First-principles data

The band of the rock of CH2 bonded to C and N (mixed with the rock of CH3 bonded to C; 2 modes per cell) at the reacting site after the step O-H* + SiMe3(NEt2) → O-SiMe2(NEt2)* + CH4 on α-cristobalite SiO2(101) surface with 4.9 single silanol groups per nm² (1.6 nm² cell) was studied in DFT-PBEsol (remark: not checked against measurements; the product may have lower forms; rough, from few k-points), where its infrared intensity (per cell, summed over both in-plane directions) equals 18 km/mol.